DFT results

1. LiSbTe2 (P4mm): SCAN (remark: doubtful: it includes the strain energy of another functional's geometry) ΔE_f -0.46 eV/atom